Calculated properties

1. Sn$_2$AlPt$_2$RhY$_3$ (space group No. 38): r²SCAN per-atom electron population of the occupied Y(4d) states 2.1, E$_F$-referenced center of mass of the occupied Y 4d partial DOS -2.66 eV, per-atom electron population of the occupied Rh(4d) states 8.5, E$_F$-referenced center of mass of the occupied Rh 4d partial DOS -2.56 eV, per-atom electron population of the occupied Pt(5d) states 9.0, E$_F$-referenced center of mass of the occupied Pt 5d partial DOS -3.52 eV
2. InHgAgF$_6$ (space group No. 102): HSE06 calculated minimum direct energy gap 2.23 eV, calculated band gap with SOC 2.04 eV, calculated E$_g$^dir (with SOC) 2.15 eV
3. AlMo$_2$C MAX phase: r²SCAN partial DOS of Mo 4d states at E$_F$ per eV and Mo atom 0.74, partial DOS of Al 3p states at E$_F$ per eV and Al atom 0.10, partial DOS of C 2p states at E$_F$ per eV and C atom 0.056
4. Pt$_{12}$Mn$_3$Ta (space group No. 123): r²SCAN distance between the nearest manganese and platinum atoms 2.73 Å, shortest Pt–Pt bond length 2.76 Å, distance between the nearest tantalum and platinum atoms 2.76 Å
5. Mg$_4$Sr$_3$Ge$_4$ (space group No. 71): r²SCAN V/N 24.2 Å3/atom
6. AlAu$_6$CuSr$_2$ (space group No. 12): r²SCAN C46 -8.7 GPa
7. KTlNiF6 (space group P-31c): r2SCAN+U Ni atomic magnetic moment μ(Ni) 1.75 Bohr magnetons, F atomic magnetic moment μ(F) 0.03 Bohr magnetons
8. Ga$_2$ZnCu$_4$Ti (space group No. 123): r²SCAN (remark: metallic, and in good metals electrons carry most of the heat) bulk-to-shear modulus ratio 2.57, longitudinal wave velocity 5.11 km/s, shear wave velocity 2.59 km/s, average speed of sound 2.90 km/s, Debye temperature 366 K, minimum lattice thermal conductivity 1.0 W m⁻¹ K⁻¹
9. AlNi$_7$As$_2$ (space group No. 139): r²SCAN per-atom electron population of the occupied Ni(3d) states 8.9, E$_F$-referenced center of mass of the occupied Ni 3d partial DOS -2.09 eV, per-atom electron population of the occupied Al(3p) states 2.5, E$_F$-referenced center of mass of the occupied Al 3p partial DOS -4.13 eV, per-atom electron population of the occupied As(4s) states 1.6, E$_F$-referenced center of mass of the occupied As 4s partial DOS -12.74 eV
10. RhCa$_3$C$_4$ (space group No. 12): r²SCAN per-atom electron population of the occupied Rh(4d) states 8.5, E$_F$-referenced center of mass of the occupied Rh 4d partial DOS -2.64 eV, per-atom electron population of the occupied C(2p) states 3.4, E$_F$-referenced center of mass of the occupied C 2p partial DOS -5.16 eV
11. PdNiSc$_2$C (space group No. 123): r²SCAN partial DOS of Sc 3d states at E$_F$ per eV and Sc atom 0.46, partial DOS of Ni 3d states at E$_F$ per eV and Ni atom 0.57, partial DOS of Pd 4d states at E$_F$ per eV and Pd atom 0.10, partial DOS of C 2p states at E$_F$ per eV and C atom 0.25
12. elemental selenium (Se) (space group No. 19): r2SCAN+rVV10 hole effective mass along a 2.9 m_0, hole effective mass along [001] 4.1 m_0, effective hole mass parallel to b 4.9 m_0; vs experiment: Se (trigonal, P3121): hole mass = 1.4 m_e (density-of-states)
13. YZnIn (space group P-6m2): r²SCAN V$_{zz}$ at the Y nucleus -3.71 ×10²¹ V/m², η of the EFG at Y 0.00, V$_{zz}$ at the Zn nucleus 4.57 ×10²¹ V/m², η of the EFG at Zn 0.00, magnitude of e²qQ/h at the Zn site 13.5 MHz, highest zero-field quadrupole resonance frequency of the Zn nuclei 4.05 MHz
14. TiTl$_2$S$_4$ (space group No. 61): r2SCAN+rVV10 splitting of the top two valence bands 0.00 eV
15. Sn$_4$P$_3$O$_{12}$ (space group No. 161): r²SCAN magnetization 0.036 T, spin polarization at the Fermi level -100 %
16. Bi$_2$MgCaNa$_2$ (space group No. 26): r2SCAN+rVV10 average Bader charge of Na 0.80 e, average Bader charge of Ca 1.39 e, average Bader charge of Mg 1.46 e, average Bader charge of Bi -2.23 e
17. AcSF (space group No. 129): r²SCAN calculated minimum direct energy gap 2.40 eV, calculated band gap with SOC 2.33 eV
18. Sc$_3$CSe$_2$ (space group No. 12): r²SCAN σ$_{abs}$/V for a small spherical nanoparticle in water at λ = 400–700 nm 8.9 μm²/μm³, σ$_{abs}$/V for a small spherical nanoparticle in water at λ = 700–1350 nm 11 μm²/μm³
19. Ta3Ru4Sn (space group Pmmm): r²SCAN ε″ (interband, 0.5 eV) 27, ε″ (interband, 0.75 eV) 15, ε″ (interband, 1 eV) 21, ε″ (interband, 1.25 eV) 22, ε″ (interband, 1.5 eV) 21, ε″ (interband, 2 eV) 25
20. Zr$_2$ZnBaN$_4$ (space group No. 63): r²SCAN average Bader charge of Ba 1.39 e, average Bader charge of Zn 0.97 e, average Bader charge of Zr 2.33 e, average Bader charge of N -1.76 e
21. V$_3$CrS$_6$ (space group No. 2): r²SCAN normalized volume derivative of the magnetic moment, (V/M)(dM/dV) 0.68, bulk modulus (K) 68.9 GPa
22. Pb$_3$Li$_{14}$K$_2$O$_{14}$ (space group No. 71): r²SCAN energy above the ground-state hull 0.0 meV atom⁻¹, atomisation energy per atom 3.94 eV atom⁻¹, density 4.61 g/cm3, formation energy with SOC -1.740 eV atom⁻¹
23. SrCaBiSbO6 (space group P222): r2SCAN shifted to the HSE06 gap+SOC long-wavelength index of refraction 2.12, high-frequency dielectric constant 4.51, refractive index at a wavelength of 589 nm 2.21, optical anisotropy Δn in the long-wavelength limit 0.008, optical birefringence at 589 nm 0.008, Abbe number V$_d$ 16
24. PaInTl$_2$Se$_4$ (space group No. 10): r2SCAN+rVV10 D(E$_F$) with spin-orbit interaction 0.42 per eV per atom
25. GdBN$_2$ (space group No. 167): r²SCAN m$_e$* (DOS) 0.81 m_0, conduction band effective density of states N$_c$ at room temperature 1.8e+19 cm^-3, gap to the next-higher conduction band in the same spin channel 0.08 eV, effective mass of a hole (m*$_h$) 1.8 m_0, density-of-states mass m$_d$* for holes 3.6 m_0, effective DOS N$_v$ (T = 300 K) 1.7e+20 cm^-3
26. Ba2NpMoO6 (space group C2/m): HSE06 calculated minimum direct energy gap 1.52 eV
27. VIr2Al8 (space group Immm): r²SCAN resistivity–mean free path product along the worst axis 103 ×10⁻¹⁶ Ω m²
28. Bi$_2$Ti$_3$Hf$_2$ (space group No. 12): r²SCAN per-atom electron population of the occupied Hf(5d) states 3.1, E$_F$-referenced center of mass of the occupied Hf 5d partial DOS -1.78 eV, per-atom electron population of the occupied Ti(3d) states 2.9, E$_F$-referenced center of mass of the occupied Ti 3d partial DOS -1.39 eV, per-atom electron population of the occupied Bi(6s) states 1.6, E$_F$-referenced center of mass of the occupied Bi 6s partial DOS -11.90 eV
29. SnNa$_4$Se$_4$ (space group No. 114), 119Sn Mössbauer spectrum: r2SCAN+rVV10 Sn Mössbauer isomer shift with respect to CaSnO$_3$ or SnO$_2$ 1.48 mm/s, Mössbauer quadrupole splitting of tin -0.22 mm/s, V$_{zz}$ at the Sn nucleus 2.66 ×10²¹ V/m², η of the EFG at Sn 0.00
30. Mn$_6$SbO$_{12}$ (space group No. 148): r2SCAN+U D(E$_F$) with spin-orbit interaction 0.20 per eV per atom
31. SnCuPtSc (space group No. 216): r²SCAN partial DOS of Sc 3d states at E$_F$ per eV and Sc atom 0.57, partial DOS of Pt 5d states at E$_F$ per eV and Pt atom 0.19, partial DOS of Cu 3d states at E$_F$ per eV and Cu atom 0.083, partial DOS of Sn 5s states at E$_F$ per eV and Sn atom 0.021, partial DOS of Sn 5p states at E$_F$ per eV and Sn atom 0.22
32. Ca2Fe3O8 (space group P-1): r2SCAN+U C11 201 GPa, C12 99.8 GPa, C13 75.1 GPa, C22 169 GPa, C23 76.7 GPa, C33 177 GPa